DFT results

crystal, symmetry, method, remark, alloy formation enthalpy from the C2/m parent compounds Au₈Ga₂Sb and Ag₈Ga₂Sb [meV/atom]
Ag₂Au₆Ga₂Sb, Cm, hybrid DFT (HSE06), doubtful, -23.57